Simulation summary

DFT (r2SCAN) run on FeBaLi3N3 in No. 148 finished: field gradient Vzz (Li) = 0.141 ×10²¹ V/m², field gradient's asymmetry (Li) = 0.88, quadrupole coupling size (Li) = 0.136 MHz, highest NQR line (Li) = 0.076 MHz, field gradient Vzz (Ba) = -15.0 ×10²¹ V/m², field gradient's asymmetry (Ba) = 0.00
DFT (r2SCAN) run on TlRbTe5 in No. 8 finished: r2SCAN gap without the coupling = 0.15 eV
DFT (r2SCAN) run on Rh2LaCaAs2 in No. 44 finished: electrons per atom (filled shells, As 4s) = 1.6, band centre from the Fermi level (filled shells, As 4s) = -11.34 eV, electrons per atom (filled shells, As 4p) = 3.8, band centre from the Fermi level (filled shells, As 4p) = -3.45 eV
DFT (r2SCAN) run on BaCoAuP in P4/nmm finished: states at Fermi level with spin-orbit coupling = 0.56 per eV per atom